Crystal  Method  Remark  Result
2L-SnSe2  r2SCAN+rVV10  -  normal interface stiffness (Knn) 42.5 GPa/nm; interlayer shear stiffness 15.9 GPa/nm; interlayer gap measured between outermost atom centers 3.087 Å
bilayer RhTe2  r2SCAN+rVV10  -  normal interface stiffness (Knn) 124.5 GPa/nm; interlayer shear stiffness 40.6 GPa/nm; interlayer gap measured between outermost atom centers 2.700 Å
bilayer IrBr3  r2SCAN+rVV10  this method failed a lab check: normal stiffness  normal interface stiffness (Knn) 48.0 GPa/nm
2L-WFeCl5  r2SCAN+rVV10  this method failed a lab check: normal stiffness  normal interface stiffness (Knn) 51.7 GPa/nm
2L-CdC4N2H4Cl2  r2SCAN+rVV10  this method failed a lab check: normal stiffness  normal interface stiffness (Knn) 60.2 GPa/nm
bilayer ZrTeS  r2SCAN+rVV10  -  normal interface stiffness (Knn) 52.9 GPa/nm; interlayer shear stiffness 15.6 GPa/nm; interlayer gap measured between outermost atom centers 3.198 Å
2L-ZrNbS4  r2SCAN+rVV10  -  normal interface stiffness (Knn) 71.0 GPa/nm; interlayer shear stiffness 21.0 GPa/nm; interlayer gap measured between outermost atom centers 2.905 Å
bilayer MgPSe3  r2SCAN+rVV10  -  normal interface stiffness (Knn) 43.1 GPa/nm; interlayer shear stiffness 13.2 GPa/nm; interlayer gap measured between outermost atom centers 3.336 Å
bilayer Hf3Se2  r2SCAN+rVV10  -  normal interface stiffness (Knn) 63.2 GPa/nm; interlayer shear stiffness 47.5 GPa/nm; interlayer gap measured between outermost atom centers 2.719 Å
2L-AgInP2Se6  r2SCAN+rVV10  -  normal interface stiffness (Knn) 43.6 GPa/nm; interlayer shear stiffness 16.9 GPa/nm; interlayer gap measured between outermost atom centers 3.187 Å
2L-FeOCl  r2SCAN+rVV10  this method failed a lab check: normal stiffness  normal interface stiffness (Knn) 41.4 GPa/nm
bilayer CrSBr  r2SCAN+rVV10  this method failed a lab check: normal stiffness  normal interface stiffness (Knn) 31.4 GPa/nm
2L-GaSe  r2SCAN+rVV10  -  normal interface stiffness (Knn) 40.5 GPa/nm; interlayer shear stiffness 11.8 GPa/nm; interlayer gap measured between outermost atom centers 3.300 Å
2L-InBr3  r2SCAN+rVV10  this method failed a lab check: normal stiffness  normal interface stiffness (Knn) 37.9 GPa/nm
bilayer ReSeS  r2SCAN+rVV10  -  normal interface stiffness (Knn) 54.2 GPa/nm; interlayer shear stiffness 13.9 GPa/nm; interlayer gap measured between outermost atom centers 2.605 Å
2L-Pb2Bi2Se5  r2SCAN+rVV10  -  normal interface stiffness (Knn) 32.0 GPa/nm; interlayer shear stiffness 17.2 GPa/nm; interlayer gap measured between outermost atom centers 2.751 Å